| Crystal | System | Functional | Remark | Local s spin magnetization inside the PAW sphere [electrons] | p contribution to the atom's net spin in its projector augmented-wave (PAW) sphere [electrons] | d component of the site-projected spin magnetisation (PAW sphere) [electrons] |
|---|---|---|---|---|---|---|
| a-InGaZnO4 (low density, 4.75 g/cc) | In atom (neighbours O at 2.11, 2.11 and 2.14 Å; nearest metal Zn at 3.33 Å; 2.36 Å from the defect) with the most spin in its sphere at an O vacancy (charge +1; the missing O was bonded to 1 In, 1 Ga and 2 Zn; nearest metals Zn at 2.1 Å, Ga at 2.2 Å, In at 2.4 Å, Zn at 2.9 Å and Zn at 2.9 Å) | LAK on r2SCAN geometries | a learned potential made the glass; this form is never the stable one in HSE06 | 0.221 | 0.099 | -0.007 |